Calculated properties

With RPBE//rev-vdW-DF2, we obtain for atomic O adsorbed on Ru/Si-terminated CsCl-type RuSi(110) precovered with 12.3 O per nm² (supercell area of 0.97 nm²) (remark: the same calculation in rev-vdW-DF2 missed its lab check on clean surfaces; the surface itself rearranges; the layer rearranges into a higher form than its reference, and a lower one may exist; the layer has a lower arrangement that the search missed; the search may have missed a lower arrangement of the layer; may include a further rebuilding of the surface) a formation energy (against H2O(g) and H2(g)) of 0.05 eV and a change in adsorption energy from the clean surface (positive if weaker) of -0.21 eV. Calculations on Cu substituting for Si at the (111) twin boundary in MnP-type NiSi (substituting on the most compressed Si site, one solute atom per 1.14 nm²) with DFT (r2SCAN) (remark: not checked against measurements) yield a segregation energy from a substitutional site in bulk NiSi (negative if bound) of 0.26 eV. With transition-state theory on RPBE//r2SCAN+rVV10, we obtain for the reaction N-SiHCl2* + NH2 → N-SiCl2* + NH3 (hydrogen abstraction by a radical; following N-H* + SiHCl3 → N-SiHCl2* + HCl; the grafted Si is bonded to one NH of the surface) on (0001) surface of β-Si<sub>3</sub>N<sub>4</sub> covered with NH<sub>2</sub> (6.0 nm⁻²) and NH (6.0 nm⁻²) (cell area 1.50 nm²) (remark: not checked against measurements) a log10 of the rate of crossing the barrier in s⁻¹ (from the gas at 1 Torr, per free site, 100 °C) of 2.9, a log10 of the rate of crossing the barrier in s⁻¹ (from the gas at 1 Torr, per free site, 200 °C) of 3.0, a log10 of the rate of crossing the barrier in s⁻¹ (from the gas at 1 Torr, per free site, 300 °C) of 3.1 and a log10 of the rate of crossing the barrier in s⁻¹ (from the gas at 1 Torr, per free site, 400 °C) of 3.2. With optB88-vdW//rev-vdW-DF2, we obtain for Cu(Me-amd) adsorbed on Al/Cu-terminated θ-CuAl2(101) (Me-amd: N,N'-dimethylacetamidinate) (remark: the same calculation in rev-vdW-DF2 missed its lab check) an adsorption energy (negative if bound) of -4.77 eV and a formation energy (against Cu(s), CH4(g), NH3(g) and H2(g)) of 2.62 eV. Calculations on the reaction in which water breaks the Si-F bond of aqueous Si(OH)<sub>3</sub>-F (associative route in pure H₂O, 6 explicit waters in addition to the reactants) with r2SCAN-D4/SMD//B3LYP-D4 (remark: this method missed its lab check; in ωB97M-V/SMD it lies below a neighboring minimum, so is no barrier from that side) yield a Gibbs energy of the second transition state relative to the separated reactants (H transfer, 25 °C) of 26.8 kJ/mol. Calculations on a substitutional Os impurity at the Hf site (Os<sub>Hf</sub>) in monoclinic HfO<sub>2</sub> (P2<sub>1</sub>/c) (charge +1, spin 3/2, about C1 symmetry, nucleus: Hf with 7 O at 2.04 to 2.21 Å, 3.19 Å from the atom with the most spin) with hybrid DFT (HSE06) yield a net spin on the atom (in its Voronoi cell) of 0.003 electrons, a net s spin on the atom (in its PAW sphere) of 0.001 electrons and a net p spin on the atom (in its PAW sphere) of 0.001 electrons. Calculations on the band of the bend of OH bonded to Si (the lower in wavenumber of 2 such; one mode per cell) at the reacting site before the step O-Ru(C5H5)* + H2O → O-Ru(OH)* + CpH (earlier: RuCp2 binds at O-H and loses Cp as CpH) on hydroxylated α-cristobalite SiO<sub>2</sub>(101) (single silanols, 4.9 OH/nm²) (1.6 nm² surface cell) with rev-vdW-DF2 (remark: not checked against measurements) yield an infrared intensity (per cell, field normal to the surface) of 150 km/mol. With RPBE on rescaled r2SCAN geometries, we obtain for a freestanding 0.81 nm thick membrane with (112) surface orientation, made of Pt<sub>2</sub>Si (I4/mmm) (conduction along [11-1] at 300 K, 4 atomic planes thick) (remark: not checked against measurements) a ballistic conductance per width of 8.55 G₀/nm, a ballistic conductance per cross-sectional area of 0.804 ×10¹⁵ S/m², a ratio to the bulk's ballistic conductance per area of 1.02 and a ratio to the bulk's conductivity (at the same constant relaxation time) of 0.846. Calculations on a substitutional F impurity at the C site (F<sub>C</sub>) in 3C-SiC (q = +2, 1 unpaired spin, defect density 1e20 cm⁻³, without phonon-carrier scattering) with PBEsol (partly with r2SCAN force constants) + T-matrix and Boltzmann transport (remark: the same calculation in r2SCAN missed its lab check on dopants that give free carriers; the defect's scattering is probably a little low; leaves out scattering by the defect's spin or reorientation; may not be converged in the phonon mesh; from a small supercell, whose images affect the defect strongly; rough, as an atom is too loosely held to be harmonic) yield a lattice thermal conductivity at 200 K of 231 W/(m K), a lattice thermal conductivity at 400 K of 152 W/(m K) and a lattice thermal conductivity at 600 K of 113 W/(m K). Calculations on the surface step CpIr(cod)* → CpIr(cyclo[CH<sub>2</sub>CH<sub>2</sub>CHCHCH<sub>2</sub>CHCHCH])* + H* on the Ir(100) surface (cod: 1,5-cyclooctadiene) with rev-vdW-DF2 (remark: this method puts whole depositions too far uphill; an adsorbate's ring lies on the surface, and has nearly left its metal) yield a reaction energy (each species adsorbed separately) of -3.32 eV. Calculations on CH2 adsorbed on Mo(321) precovered with 7.2 CH3 per nm² (1.11 nm² cell) with RPBE//rev-vdW-DF2 (remark: the same calculation in rev-vdW-DF2 missed its lab check on clean surfaces; the search may have missed a lower arrangement of the layer) yield a formation energy (against CH4(g) and H2(g)) of 1.01 eV and a change in adsorption energy from the clean surface (positive if weaker) of 0.25 eV. Calculations on an In atom (bonded to 5 O; 3.40 Å from the defect) at an O vacancy (charge +2; the missing O was bonded to 3 In; nearest metals In at 2.5 Å, In at 2.6 Å, In at 2.6 Å, In at 3.4 Å and In at 3.4 Å) in amorphous indium zinc oxide with an atomic In:Zn ratio of 5:1 with LAK on r2SCAN geometries (remark: such values missed their lab check, which had only other elements; a learned potential made the glass) yield a quadrupole coupling C_Q of ¹¹⁵In of 244 MHz. With DFT (r2SCAN), we obtain for Pt on Si's site next to S on Si's site in diamond cubic Si (Fd-3m) (net spin 1 μB at charge -1 and 0 μB at charge -2, in a metastable form at charge -1) (remark: it has rearranged away from the named sites; one charge is never the lowest (negative U); from an extrapolated curve; such barriers missed their lab check, and real ones can be far lower) a classical capture barrier from the configuration-coordinate curves (electron capture at charge -1) of 0.25 eV, a Marcus capture barrier (electron capture at charge -1) of 0.58 eV, a classical capture barrier from the configuration-coordinate curves (hole capture at charge -2) of 0.06 eV and a Marcus capture barrier (hole capture at charge -2) of 0.03 eV. Calculations on substitutional F at the O site in amorphous InGaZnO<sub>4</sub> with HISS (remark: a learned potential made the glass; not checked against measurements) yield a standard deviation over sites of the reaction energy of filling the O vacancy (from ½F2, charge +2 when empty and +1 when filled, Fermi level at the conduction band minimum) of 0.44 eV. With r2SCAN+rVV10, we obtain for a 6-atom Mg cluster on bare C54-TiSi2(001) (remark: the thin slab distorts; the surface is metastable, as it has a lower form; this method missed its lab check; reactions weren't searched for, so a lower one may exist) an energy of a form that breaks surface bonds, relative to the lowest intact form of -0.53 eV. With rev-vdW-DF2//r2SCAN+rVV10, we obtain for the etch step *Ga + *NH2 + HF(g) + HF(g) → *Ga-F + HF(g) + NH3(g) (HF turning NH2 into NH3, with a second HF as the proton's relay) on (0001) surface of GaN with three quarters of the topmost gallium atoms capped by NH<sub>2</sub> and the remainder by NH<sub>3</sub> (1.05 nm² supercell) (remark: not checked against measurements; a barrierless path may exist; a higher saddle may lie on the way; the polar slab has an unscreened field; the saddle covers only a later part of the step) an activation barrier (from the start of the path) of 1.47 eV and a transition-state energy (relative to the separated reactants) of -0.22 eV. Calculations on an O vacancy near the amorphous SiO<sub>2</sub>/β-Ga<sub>2</sub>O<sub>3</sub>(-201) interface (2.9 Å into the β-Ga2O3 from interface 1, total charge 0, reaction: the O vacancy + H2 → 2 H on its cations) with HSE06 + transition-state theory with a kT/h prefactor (remark: one path at one site in one model; not checked against measurements) yield a log10 of the zero-point-corrected forward rate per second (at 125 °C) of 7.6, a log10 of the zero-point-corrected forward rate per second (at 400 °C) of 10.0, a log10 of the zero-point-corrected reverse rate per second (at 125 °C) of -5.4 and a log10 of the zero-point-corrected reverse rate per second (at 400 °C) of 2.3. Calculations on the O-O pair (O<sub>i</sub>–O<sub>i</sub>) in A-La<sub>2</sub>O<sub>3</sub> (charge -1, spin 1/2, about C1 symmetry, nucleus: O with 1 O at 1.44 Å and 4 La at 2.47 to 3.11 Å, part of the defect, 4.31 Å from the atom with the most spin) with DD-PBE0 on HSE06 geometries (remark: this charge is never the stable one) yield an isotropic ¹⁷O hyperfine coupling a of -0.25 MHz, an axial ¹⁷O hyperfine coupling b (A∥ = a + 2b) of 0.18 MHz, a quadrupole coupling eQVzz/h of ¹⁷O of -17.8 MHz and a net spin on the atom (in its Voronoi cell) of 0.001 electrons. Calculations on gaseous SiI(NMe2)3 (name: tris(dimethylamino)iodosilane) with G0W0@ωB97X-D3(BJ)//ωB97X-D3(BJ) yield a binding energy of occupied level 7 (counted from the highest, with levels of like energy grouped) of 13.9 eV, a binding energy of occupied level 8 (counted from the highest, with levels of like energy grouped) of 15.2 eV, a binding energy of occupied level 9 (counted from the highest, with levels of like energy grouped) of 15.5 eV, a binding energy of occupied level 10 (counted from the highest, with levels of like energy grouped) of 15.7 eV, a binding energy of occupied level 11 (counted from the highest, with levels of like energy grouped) of 16.4 eV and a binding energy of occupied level 12 (counted from the highest, with levels of like energy grouped) of 17.4 eV. With a mean-field microkinetic model on optB88-vdW//rev-vdW-DF2 (worse than guessing on published processes), we obtain for thermal ALD of NiAl on Al-terminated NiAl(100) from Ni(EtCp)2, then Al(CH3)3, then H2 (doses: 10 Pa for 2 s then 100 Pa for 10 s then 100 Pa for 10 s, with 5 s purges) (remark: this model missed its lab check; the model has no sink for the precursor's carbon, so any that stays limits growth; the cycles deposit an excess of the co-reactant's metal, with solid C favoured; the co-reactant alone keeps depositing its own metal) a net Al growth per cycle (400 °C) of 2.5 atoms/nm² and a net Ni growth per cycle (400 °C) of 0.00 atoms/nm². With hybrid DFT (HSE06), we obtain for the vacancy-Ga pair (Vac<sub>Al</sub>–Ga<sub>Al</sub>) in wurtzite AlN (P6<sub>3</sub>mc) (charge -1, spin 1, about C1 symmetry, nucleus: N with 2 Al at 1.86 Å and 1 Ga at 1.92 Å, 3.53 Å from the atom with the most spin) a principal ¹⁴N hyperfine value (smallest in size) of -1.53 MHz, a principal ¹⁴N hyperfine value (middle in size) of -1.82 MHz, a principal ¹⁴N hyperfine value (largest in size) of 53.4 MHz and a core-polarization part of the isotropic ¹⁴N hyperfine coupling of -18.4 MHz. With binary-encounter-Bethe (BEB) theory on Hartree-Fock orbitals with an ωB97M-V threshold, we obtain for gaseous CoH (name: cobalt monohydride) (remark: not checked against measurements; Hartree-Fock's electronic state differs from DFT's, so it's rougher) a total electron-impact ionization cross section at 10 eV of 0.556 Å², a total electron-impact ionization cross section at 12 eV of 1.08 Å², a total electron-impact ionization cross section at 15 eV of 1.80 Å², a total electron-impact ionization cross section at 20 eV of 2.73 Å², a total electron-impact ionization cross section at 30 eV of 3.82 Å² and a total electron-impact ionization cross section at 50 eV of 4.45 Å². Calculations on a single Sn adatom at a square-microfacet (A-type) step on the Os(0001) surface with transition-state theory on RPBE with r2SCAN+rVV10's prefactor (remark: the same calculation in r2SCAN+rVV10 missed its lab check on barriers) yield a rate per path of hopping along the step's foot (25 °C) of 4400 s⁻¹, a rate per path of hopping along the step's foot (100 °C) of 270000 s⁻¹, a rate per path of hopping along the step's foot (250 °C) of 2.8e+07 s⁻¹ and a rate per path of hopping along the step's foot (400 °C) of 3.8e+08 s⁻¹. With G0W0@ωB97X-D3(BJ)//ωB97X-D3(BJ), we obtain for gaseous IrCl(NH2) (name: amidochloroiridium) (remark: not checked against measurements; a ground state's spin is unsure) a binding energy of occupied level 1 (counted from the highest, with levels of like energy grouped) of 8.9 eV, a binding energy of occupied level 2 (counted from the highest, with levels of like energy grouped) of 8.9 eV, a binding energy of occupied level 3 (counted from the highest, with levels of like energy grouped) of 9.2 eV, a binding energy of occupied level 4 (counted from the highest, with levels of like energy grouped) of 9.3 eV, a binding energy of occupied level 5 (counted from the highest, with levels of like energy grouped) of 9.4 eV and a binding energy of occupied level 6 (counted from the highest, with levels of like energy grouped) of 10.0 eV. With hybrid DFT (HSE06), we obtain for the vacancy-Si pair (Vac<sub>Hf</sub>–Si<sub>Hf</sub>) in zircon-type HfSiO<sub>4</sub> (charge 0, spin 1, about C1 symmetry, nucleus: O with 1 Si at 1.70 Å and 1 Hf at 2.37 Å, with the most spin) a principal ¹⁷O hyperfine value (smallest in size) of 44.7 MHz, a principal ¹⁷O hyperfine value (middle in size) of 45.8 MHz, a principal ¹⁷O hyperfine value (largest in size) of -151 MHz and a core-polarization part of the isotropic ¹⁷O hyperfine coupling of 54.9 MHz. Calculations on a substitutional N impurity at the O site (N<sub>O</sub>) in sapphire (Al<sub>2</sub>O<sub>3</sub>) with DFT (r2SCAN) (remark: this charge state isn't settled) yield a Bader charge of the N atom (defect charge +4) of 0.20 e. Calculations on Mo on Zr's site in monoclinic ZrO2 (P21/c) (charge 0, spin 1, about C1 symmetry, nucleus: O with 3 Zr at 2.17 to 2.27 Å, 1 Mo at 2.20 Å and 1 O at 2.50 Å, 2.2 Å from the atom with the most spin) with DD-PBE0 on HSE06 geometries yield an isotropic ¹⁷O hyperfine coupling a of 1.19 MHz, an axial ¹⁷O hyperfine coupling b (A∥ = a + 2b) of 1.95 MHz, a quadrupole coupling eQVzz/h of ¹⁷O of -1.77 MHz and a net spin on the atom (in its Voronoi cell) of 0.022 electrons. Calculations on the band of the symmetric Ru-O stretch of O bonded to three Ru and Ti (the higher in wavenumber of 2 such; one mode per cell) at the reacting site after the step TiCl4 → TiCl3* + Cl* on ruthenium(0001) carrying a quarter monolayer of oxygen in hcp hollows, (2×2) (1.0 nm² surface cell) with rev-vdW-DF2 (remark: such values missed their lab check in r2SCAN+rVV10; the product may have lower forms) yield a harmonic wavenumber of 364 cm-1. With DFT (PBEsol), we obtain for Ag diffusion along the Σ5 (310)[001] symmetric tilt grain boundary in fcc Rh (remark: the same calculation in r2SCAN missed its lab check) an energy of the substitutional Ag above the most stable state of Ag there of 0.00 eV, an energy of the pair of substitutional Ag and a vacancy on Rh sites above the most stable state of Ag there of 1.25 eV and an energy of the Ag interstitial or interstitialcy above the most stable state of Ag there of 1.10 eV. With r2SCAN+rVV10, we obtain for the ligand transfer F* + Ga(NMe2)3 → NMe2* + GaF(NMe2)2, which hands NMe2 to a top In atom (originally bonded to 6 F) on InF3(01-12) (1.17 nm² cell) (remark: not checked against measurements; a structure isn't fully relaxed; its electronic state is in doubt; the product has a lower form) a reaction energy (from the separated reactants to the separated products) of 1.22 eV and a desorption energy of the gaseous product of 3.54 eV. Calculations on the etch step (*Si)GeF3 + HF(g) → *SiH + GeF4(g) (HF breaking the last Ge-Si back bond; once the site has reacted with 2 HF) on H-terminated Si<sub>0.5</sub>Ge<sub>0.5</sub>(100)-(2×1) with one H per dimer atom (Ge site with initial Ge-F bond lengths of 1.73, 1.75 and 1.75 Å and Ge-Si of 2.39 Å, cleavage of the 2.39 Å bond, 1.22 nm² surface cell) with transition-state theory on HSE06-D3(BJ)//r2SCAN+rVV10 with a CCSD(T) cluster correction (remark: r2SCAN+rVV10 missed its lab check on barriers; one random arrangement of the alloy) yield a log10 of the rate of crossing the barrier in s⁻¹ (from the gas at 1 Torr, per free site, 25 °C) of -31.7, a log10 of the rate of crossing the barrier in s⁻¹ (from the gas at 1 Torr, per free site, 250 °C) of -16.9, a log10 of the rate of crossing the barrier in s⁻¹ (from the gas at 1 Torr, per free site, 600 °C) of -8.9, a log10 of the rate constant of crossing the barrier in s⁻¹ (from the adsorbed state, 25 °C) of -27.1, a log10 of the rate constant of crossing the barrier in s⁻¹ (from the adsorbed state, 250 °C) of -10.2 and a log10 of the rate constant of crossing the barrier in s⁻¹ (from the adsorbed state, 600 °C) of -1.2. With hybrid DFT (HSE06), we obtain for an O vacancy near the interface of HfO2/SiO2 on Si(001) (1.8 Å into the amorphous HfO2 from interface 3, the second interface of SiO2 with HfO2, at a site bonded to 3 Hf, Fermi level at the VBM of Si, against O2 molecules) (remark: one site in one model; a lower structure may be missing; not checked against measurements) a formation energy (charge +2) of 4.52 eV.